Computed values

Task: estimate the GFN1-xTB (tight binding) result for Ge3Si8Sn [#156] (-2.4% isotropic strain within the (0001) plane).
Answer: ΔE vs. the undeformed cell 13.63 meV/atom and average in-plane normal stress (+ tensile, − compressive) -3.940 GPa

Task: estimate the MACE-MPA-0 (machine-learned potential) result for 39R-SiC [R3m] (-3% biaxial strain in the (11-20) plane).
Answer: ΔE vs. the undeformed cell 32.15 meV/atom and average in-plane normal stress (+ tensile, − compressive) -17.02 GPa

Task: estimate the DFT-PBEsol result for ordered TiNiGe0.5Si0.5 [#11] (+0.5% isotropic strain within the (010) plane).
Answer: ΔE vs. the undeformed cell 0.547 meV/atom and average in-plane normal stress (+ tensile, − compressive) 1.381 GPa

Task: estimate the DFT-PBEsol result for Al3As2Sb [P3m1] (+1.5% uniaxial strain along [0001]).
Answer: ΔE vs. the undeformed cell 1.912 meV/atom and applied uniaxial stress (σ > 0 for tension) 1.666 GPa

Q: What does DFT-PBEsol give for B2InN3 [#36] (+1.5% isotropic strain within the (100) plane)?
A: The ΔE vs. the undeformed cell is 8.047 meV/atom and the average in-plane normal stress (+ tensile, − compressive) is 10.12 GPa.

Q: What does GFN1-xTB (tight binding) give for ordered Ga0.8Al0.2As [#8] (uniaxial strain ∥ [010]: +2%)?
A: The ΔE vs. the undeformed cell is 2.058 meV/atom and the applied uniaxial stress (σ > 0 for tension) is 1.405 GPa.

Q: What does MACE-MPA-0+D3(BJ) (machine-learned potential) give for AlH6La [#166] (+0.5% isotropic strain within the (0001) plane)?
A: The ΔE vs. the undeformed cell is 0.228 meV/atom and the average in-plane normal stress (+ tensile, − compressive) is 0.758 GPa.

Q: What does PET-OMat-S (machine-learned potential) give for ordered ZrGe0.5Si0.5O4 [#82] (-1.5% isotropic strain within the (110) plane)?
A: The ΔE vs. the undeformed cell is 5.014 meV/atom and the average in-plane normal stress (+ tensile, − compressive) is -5.220 GPa.

Task: estimate the DFT-PBEsol result for HLiS [#26] (uniaxial strain ∥ [010]: -2%).
Answer: ΔE vs. the undeformed cell 1.001 meV/atom and applied uniaxial stress (σ > 0 for tension) -0.924 GPa

Q: What does PBE+D3(BJ) give for PtS2 [#164] ((0001)-plane biaxial strain: +2%, cell clamped out of plane)?
A: The ΔE vs. the undeformed cell is 11.55 meV/atom and the average in-plane normal stress (+ tensile, − compressive) is 5.440 GPa.

Task: estimate the DFT-PBEsol result for O3SrTi [#194] (+3.6% isotropic strain within the (0001) plane) (remark: doubtful).
Answer: ΔE vs. the undeformed cell 28.70 meV/atom

Task: estimate the SevenNet-0 (machine-learned potential) result for LaO3Y [#156] (uniaxial strain ∥ [1-100]: +2.4%).
Answer: ΔE vs. the undeformed cell -0.305 meV/atom and applied uniaxial stress (σ > 0 for tension) -0.005 GPa

Task: estimate the DFT-PBE result for Cd2SeS [P-4m2] (-0.75% biaxial strain in the (001) plane).
Answer: ΔE vs. the undeformed cell 0.522 meV/atom and average in-plane normal stress (+ tensile, − compressive) -0.351 GPa

Q: What does MACE-MPA-0 (machine-learned potential) give for IrO4Ru [#113] (+1.5% isotropic strain within the (110) plane)?
A: The ΔE vs. the undeformed cell is 7.848 meV/atom and the average in-plane normal stress (+ tensile, − compressive) is 7.512 GPa.

Q: What does DFT (LDA) give for ordered W0.5Mo0.5O3 [#11] (+2% isotropic strain within the (001) plane)?
A: The ΔE vs. the undeformed cell is 9.594 meV/atom and the average in-plane normal stress (+ tensile, − compressive) is 5.649 GPa.

Q: What does PET-OMAD-S (machine-learned potential) give for MoRu3 [#156] (uniaxial [0001] strain of +3%, laterally clamped)?
A: The ΔE vs. the undeformed cell is 18.95 meV/atom and the applied uniaxial stress (σ > 0 for tension) is 14.27 GPa.